{"formula": "tetragonal Al4SnSb", "sg": "P4/mmm, #123", "xc": "HSE06", "density of states within about 0.2 eV of the Fermi level [states/eV per atom]": 0.383}